DFT results

crystal; space group; theory; E_form [eV per atom]
MoBeZn; Imma; PBE; -0.09
Au2CdZr; Fm-3m, No. 225; r²SCAN; -0.51
B3Dy3K2O10; Cm, No. 8; r²SCAN; -3.07
MgSn2(BO3)2; P-3; r2SCAN+rVV10; -2.31